| crystal | case | functional | remark | activation barrier (from the adsorbed state) [eV] |
|---|---|---|---|---|
| amorphous SiO2 with a surface OH concentration of 4.1 × 10¹⁴ cm⁻² | etch step (*O)3SiF + HF(g) → (*O)2SiF2 + *OH (HF breaking the Si-O back bond), one Si at the site coordinated before the step to F at 1.58 Å and O at 1.60, 1.61 and 1.63 Å, 1.45 nm² simulation cell | RPBE//r²SCAN+rVV10 | r2SCAN+rVV10 missed its lab check on barriers; one patch of a glass that a learned potential made; one site of one small amorphous model; the reference surface relaxed to a lower form; the surface is metastable, as it has a lower form | 1.33 |